LAK with a full core hole on r²SCAN geometries predicts that the O atom (of those within 4 Å) whose 1s level changes most at an O vacancy (charge +2) in amorphous indium gallium oxide with an atomic In:Ga ratio of 2:1 (remark: such values missed their lab check; a learned potential made the glass; some sites aren't minima in HSE06; some sites include a lasting rearrangement of the glass) has a shift of the onset of the O K-edge absorption (relative to the same atom without the defect, mean over the 5 sites where it's bonded to 3 In) of -0.41 eV, a shift of the onset of the O K-edge absorption (relative to the same atom without the defect, mean over the 6 sites where it's bonded to 3 In and 1 Ga) of 0.04 eV, a shift of the onset of the O K-edge absorption (relative to the same atom without the defect, mean over the 4 sites where it's bonded to 1 In and 2 Ga) of 0.13 eV, a shift of the centroid of the O K-edge absorption (relative to the same atom without the defect, mean over 35 sites) of -0.14 eV, a shift of the centroid of the O K-edge absorption (relative to the same atom without the defect, lowest of 35 sites) of -0.96 eV and a shift of the centroid of the O K-edge absorption (relative to the same atom without the defect, highest of 35 sites) of 0.40 eV.
r²SCAN with a full core hole predicts that an O atom (neighbours Ga at 1.85 Å (which has 4 O), Ga at 1.87 Å (4 O), In at 2.21 Å (5 O); 2.94 Å from the defect) at an O vacancy (charge 0; the missing O was bonded to 2 In and 1 Ga; nearest metals Ga at 1.8 Å, In at 1.8 Å, In at 2.7 Å, Ga at 2.9 Å and Zn at 3.3 Å) in low-density non-crystalline InGaZnO4 (mass density 5.53 g/cm³) (remark: such values missed their lab check; a learned potential made the glass) has a shift of the onset of the O K-edge absorption (relative to the same atom without the defect) of -0.17 eV and a shift of the centroid of the O K-edge absorption (relative to the same atom without the defect) of 0.12 eV.